crystal; case; functional; remark; result
amorphous SiO₂ film surface with an areal OH density of 4.1/nm²; "reaction O-H* + HfCl4 → O-HfCl3* + HCl at a full inhibitor layer of dichlorodimethylsilane (bound by SiMe2Cl2 + H* → SiC2H6Cl* + HCl; 2.8 per nm²), less one molecule per cell,, 1.45 nm² surface unit cell"; r2SCAN+rVV10; "one patch of a glass that a learned potential made; the slab has a lower form"; "reacting H-Cl distance at the transition state 1.38 Å; reacting Hf-O distance at the transition state 2.05 Å; reacting O-H distance at the transition state 1.50 Å; reacting Hf-Cl distance at the transition state 2.83 Å"
amorphous Al2O3 with 7.2 OH per nm²; "reaction O-H* + MoOCl4 → O-MoOCl3* + HCl at a full inhibitor layer of (dimethylamino)trimethylsilane (bound by SiMe3(NMe2) + H* → SiC3H9* + C2H7N; 2.7 per nm²), 1.11 nm² cell"; r2SCAN+rVV10; "one patch of a glass that a learned potential made; the slab has a lower form"; "reacting H-Cl distance at the transition state 1.31 Å; reacting Mo-O distance at the transition state 1.84 Å; reacting O-H distance at the transition state 1.95 Å; reacting Mo-Cl distance at the transition state 3.37 Å"